Within r²SCAN ΔSCF on r²SCAN+rVV10 geometries, a surface Si atom (bonded to Si, and to 3 O of the adsorbate; 1.7 Å below the adsorbate-free surface's top heavy atom) beside reacted RuO4 (split into ClO2Ru (with Cl from the slab, on Si) and 2 × O (on Si)) on Si(111) slab with every first-layer Si singly terminated by Cl (coverage 0.87 per nm²) (remark: its lab check passed, but had no case like this; other products may be lower) is found to have a binding energy E<sub>b</sub> of the silicon 2p3/2 level with respect to the vacuum level of the surface without adsorbates (calibrated to one measured line) of 106.71 eV, a Si 2p3/2 BE shift from the substrate signal of 1.64 eV, an initial-state component of the Si 2p3/2 binding energy shift with respect to the substrate line of 0.56 eV and a final-state contribution to the Si 2p3/2 core-level shift relative to the substrate peak of 1.08 eV.
Within r²SCAN ΔSCF on r²SCAN+rVV10 geometries, a surface Si atom (bonded to 4 Ni and Si, and to Zn of the adsorbate; 0.1 Å below the adsorbate-free surface's top heavy atom) beside intact adsorbed ZnEt2 on pristine NiSi(010) in the Pnma setting with b as the smallest lattice parameter (coverage 0.44 per nm²) (remark: its lab check passed, but had no case like this; the thin slab distorts; the surface is metastable, as it has a lower form; at best metastable, as a reacted form is lower) is found to have a Si 2p3/2 core-level binding energy relative to E<sub>F</sub> (calibrated against one experimental peak) of 99.27 eV, a Si 2p3/2 BE shift from the substrate signal of -0.30 eV, an initial-state component of the Si 2p3/2 binding energy shift with respect to the substrate line of -0.06 eV and a final-state contribution to the Si 2p3/2 core-level shift relative to the substrate peak of -0.24 eV.